{"formula": "K3SrNi2F9", "sg": "P-3m1", "xc": "r2SCAN+U", "mean Bader basin volume (K) [Å³]": 19.5, "mean Bader basin volume (Sr) [Å³]": 16.5, "mean Bader basin volume (Ni) [Å³]": 8.7, "mean Bader basin volume (F) [Å³]": 15.1}
{"formula": "Pd4Te3Br4", "sg": "P-1", "xc": "r2SCAN+rVV10", "electron mass (at 6° from a) [m_e]": 0.25, "electron mass (at 9° from the normal to the ab plane) [m_e]": 4.5, "electron mass (at 10° from b) [m_e]": 12}
{"formula": "Li2CeAgBi2", "sg": "P-3m1", "xc": "DFT-r2SCAN", "mean Bader basin volume (Li) [Å³]": 3.8, "mean Bader basin volume (Ce) [Å³]": 24.2, "mean Bader basin volume (Ag) [Å³]": 24.9, "mean Bader basin volume (Bi) [Å³]": 43.8}
{"formula": "RhAu4", "sg": "I4/m", "xc": "DFT-r2SCAN", "mean Bader basin volume (Rh) [Å³]": 15.2, "mean Bader basin volume (Au) [Å³]": 17.1}
{"formula": "C15H10N2S", "sg": "P-1", "xc": "r2SCAN+rVV10", "mean Bader basin volume (C) [Å³]": 10.5, "mean Bader basin volume (H) [Å³]": 6.2, "mean Bader basin volume (N) [Å³]": 18.5, "mean Bader basin volume (S) [Å³]": 25.1}
{"formula": "NiAgZn2", "sg": "P4/mmm", "xc": "DFT-r2SCAN", "plasma frequency [eV]": 7.55, "rms Fermi velocity [×10⁵ m/s]": 9.69, "resistivity times mean free path [×10⁻¹⁶ Ω m²]": 9.02, "lowest plasma frequency [eV]": 6.99, "highest plasma frequency [eV]": 8.55, "resistivity times mean free path along best axis [×10⁻¹⁶ Ω m²]": 7.91}
{"formula": "Sc3GaO6", "sg": "R-3", "xc": "DFT-r2SCAN", "nearest neighbours (Ga–O) [Å]": 1.97, "nearest neighbours (Sc–O) [Å]": 2.05}
{"formula": "LaCdAsO", "sg": "P4/nmm", "xc": "r2SCAN shifted to the HSE06 gap", "refractive index at 589 nm (across c)": 3.68, "refractive index at 589 nm (along c)": 3.43}
{"formula": "Ni8In2Sb", "sg": "C2/m", "xc": "DFT-r2SCAN", "field gradient Vzz (In) [×10²¹ V/m²]": 4.51, "field gradient's asymmetry (In)": 0.73, "quadrupole coupling size (In) [MHz]": 84.1, "highest NQR line (In) [MHz]": 13.4, "field gradient Vzz (Sb) [×10²¹ V/m²]": -4.95, "field gradient's asymmetry (Sb)": 0.42}
{"formula": "Sr2PtSbN", "sg": "P4/mmm", "xc": "r2SCAN+rVV10", "electrons per atom (filled shells, N 2p)": 4.3, "band centre from the Fermi level (filled shells, N 2p) [eV]": -4.69}
{"formula": "CsCrI3", "sg": "Pbcn", "xc": "r2SCAN+U+rVV10", "largest spin moment within a sphere [μB]": 3.72, "mean spin splitting in the top 1 eV of filled states [eV]": 0.001, "mean spin splitting in the bottom 1 eV of empty states [eV]": 0.003, "best other order less best altermagnet [meV per magnetic atom]": 1.1, "measured": "ordered moment = 3.16 μB (β, for Cr, 1.2 K, neutron diffraction)"}
{"formula": "ordered HfCoIrIn0.5Al0.5", "sg": "P-4m2", "xc": "DFT-r2SCAN", "remark": "metallic, and in good metals electrons carry most of the heat", "bulk over shear modulus": 2.19, "longitudinal sound speed [km/s]": 4.78, "transverse sound speed [km/s]": 2.55, "mean sound speed [km/s]": 2.84, "Debye temperature [K]": 339, "minimum lattice thermal conductivity [W/(m K)]": 0.88}
{"formula": "Y2CO", "sg": "C2/c", "xc": "DFT-r2SCAN", "colour CIELAB (L*)": 59, "colour CIELAB (a*)": 1, "colour CIELAB (b*)": 2, "colour CIELAB (C*)": 2}
{"formula": "Bi2ZnF12", "sg": "P-1", "xc": "r2SCAN+rVV10", "electrons per atom (filled shells, F 2p)": 5.6, "band centre from the valence band top (filled shells, F 2p) [eV]": -1.54}
{"formula": "Ag4Au3In2", "sg": "C2/m", "xc": "DFT-r2SCAN", "shear modulus [GPa]": 22.1, "Young's modulus [GPa]": 62.0, "Poisson ratio": 0.40, "density [g/cm³]": 12.7, "hydrostatic bulk modulus [GPa]": 106, "universal anisotropy index": 2.8}
{"formula": "Rb3TaTe2Se2", "sg": "Fmm2", "xc": "r2SCAN+rVV10", "energy of formation [eV/atom]": -1.1}
{"formula": "Au2InBi", "sg": "Pmmn", "xc": "DFT-r2SCAN", "absorption of a small sphere in water (400 to 700 nm) [μm²/μm³]": 15, "absorption of a small sphere in water (700 to 1350 nm) [μm²/μm³]": 2.5}
{"formula": "Li4Mg2HgTl", "sg": "P-4m2", "xc": "DFT-r2SCAN", "resistivity times mean free path along worst axis [×10⁻¹⁶ Ω m²]": 15.2}
{"formula": "Na3Pm3HfS8", "sg": "R-3m", "xc": "r2SCAN+rVV10", "field gradient Vzz (Na) [×10²¹ V/m²]": -0.158, "field gradient's asymmetry (Na)": 0.70, "quadrupole coupling size (Na) [MHz]": 0.397, "highest NQR line (Na) [MHz]": 0.214, "field gradient Vzz (Hf) [×10²¹ V/m²]": 0.53, "field gradient's asymmetry (Hf)": 0.00}
{"formula": "Mn2Ni9Zn", "sg": "P4/mmm", "xc": "DFT-r2SCAN", "states at the Fermi level [per eV per atom]": 0.55}
{"formula": "Ca2ScNbO6", "sg": "C2/m", "xc": "DFT-r2SCAN", "distance to the next valence band [eV]": 0.02}
{"formula": "La6Cu2Zn", "sg": "Immm", "xc": "DFT-r2SCAN", "mean Bader basin volume (La) [Å³]": 30.7, "mean Bader basin volume (Cu) [Å³]": 25.2, "mean Bader basin volume (Zn) [Å³]": 33.4}
{"formula": "TlPaWO6", "sg": "Imma", "xc": "DFT-r2SCAN", "energy of formation [eV/atom]": -2.6}
{"formula": "ordered CuGaTe0.5Se1.5", "sg": "C2", "xc": "DFT-r2SCAN", "electrons per atom (filled shells, Cu 3d)": 9.8, "band centre from the valence band top (filled shells, Cu 3d) [eV]": -1.99, "electrons per atom (filled shells, Ga 4s)": 1.1, "band centre from the valence band top (filled shells, Ga 4s) [eV]": -7.70, "electrons per atom (filled shells, Ga 4p)": 1.7, "electrons per atom (filled shells, Te 5s)": 1.7}
{"formula": "CeCd3", "sg": "Fm-3m", "xc": "DFT-r2SCAN", "colour CIELAB (L*)": 78, "colour CIELAB (a*)": 1, "colour CIELAB (b*)": 6, "colour CIELAB (C*)": 6}
{"formula": "Sc3BiPO", "sg": "P2_1/m", "xc": "DFT-r2SCAN", "electrons per atom (filled shells, P 3p)": 4.1, "band centre from the Fermi level (filled shells, P 3p) [eV]": -3.49, "electrons per atom (filled shells, O 2p)": 4.9, "band centre from the Fermi level (filled shells, O 2p) [eV]": -6.15}
{"formula": "K4Co3F12", "sg": "C2/m", "xc": "r2SCAN+U shifted to the HSE06 gap", "refractive index at long wavelengths": 1.55, "electronic permittivity": 2.39, "refractive index at 589 nm": 1.57, "birefringence at long wavelengths": 0.032, "birefringence at 589 nm": 0.033, "onset of direct absorption at 1 per μm [eV]": 3.86}
{"formula": "Sc3Ni7Zn2", "sg": "R-3m", "xc": "DFT-r2SCAN", "electrons per atom (filled shells, Sc 3d)": 1.9, "band centre from the Fermi level (filled shells, Sc 3d) [eV]": -2.27, "electrons per atom (filled shells, Ni 3d)": 8.9, "band centre from the Fermi level (filled shells, Ni 3d) [eV]": -2.03, "electrons per atom (filled shells, Zn 3d)": 9.9, "band centre from the Fermi level (filled shells, Zn 3d) [eV]": -7.57}
{"formula": "Ca13Mg2", "sg": "P-1", "xc": "DFT-r2SCAN", "elastic constant (C24) [GPa]": -1.3, "elastic constant (C25) [GPa]": 3.9, "elastic constant (C26) [GPa]": -1.4, "elastic constant (C34) [GPa]": 1.2, "elastic constant (C35) [GPa]": -9.5, "elastic constant (C36) [GPa]": 1.5}
{"formula": "Cu4AuGa2", "sg": "Immm", "xc": "DFT-r2SCAN", "plasma frequency [eV]": 7.64, "rms Fermi velocity [×10⁵ m/s]": 10.2, "resistivity times mean free path [×10⁻¹⁶ Ω m²]": 8.86, "lowest plasma frequency [eV]": 6.70, "highest plasma frequency [eV]": 8.29, "resistivity times mean free path along best axis [×10⁻¹⁶ Ω m²]": 7.95}
{"formula": "ordered TlI0.25Cl0.75", "sg": "Cmmm", "xc": "r2SCAN+rVV10", "mean Bader charge (Tl) [e]": 0.69, "mean Bader charge (I) [e]": -0.56, "mean Bader charge (Cl) [e]": -0.73}
{"formula": "Fr2AgSbCl6", "sg": "Fm-3m", "xc": "DFT-HSE06", "calculated band gap [eV]": 2.2}